Simulation summary

| compound | space group | method | result |
|---|---|---|---|
| Sc2TiAl | P63/mcm | DFT-r2SCAN | E_f -0.25 eV/atom |
| Mn3O4H2 | I213 | r2SCAN+U | largest atomic magnetic moment 4.00 μ_B; magnetization 0.00 T; energetic preference for ferromagnetism over the lowest-lying alternative ordering -79 meV per magnetic atom |